First-principles data

## Ni2ScRuO6 (R3), start: HSE06
DFT (HSE06) results
bandgap of the HSE06 calculation used as input to G0W0: 2.22 eV

## MnF2 (Fm-3m), start: HSE06
DFT (HSE06) results
bandgap of the HSE06 calculation used as input to G0W0: 5.24 eV